DFT results

formula; space group; case; method; remark; result
MnZnO2; #156; -0.8% axial strain in the [1-100] direction; PBEsol; not the ground state; strain averaged over the two transverse directions 0.317 %
InGaAlAs3; #156; +0.75% axial strain in the [11-20] direction; PBE; without LO-TO splitting; highest Γ-point phonon frequency 347 cm⁻¹
AuPSn2O6; #25; -; PBE; -; "mass per unit volume 6.930 g/cm^3; mean distance to the closest neighbouring atom 1.984 angstrom; cell length a 3.991 angstrom; b 8.323 angstrom; c-axis length 4.050 angstrom; average P-site bond length (4 nearest neighbors) 1.871 angstrom"
Ti3V2CN4; R3m; at 6 GPa; RPBE; -; D(E) averaged from about 0.2 eV below to about 0.2 eV above EF 0.480 states/eV per atom